Simulation summary

[PET-MAD-S 1.6 (machine-learned potential)] aluminum arsenide, +1% uniaxial deformation along [001], cell otherwise fixed: energy relative to the unstrained cell = 0.778 meV/atom, uniaxial stress, positive in tension = 1.059 GPa
[r2SCAN+rVV10] zinc oxide, (0001) in-plane biaxial strain of -2.4%: energy relative to the unstrained cell = 9.896 meV/atom, mean in-plane stress, positive in tension = -5.591 GPa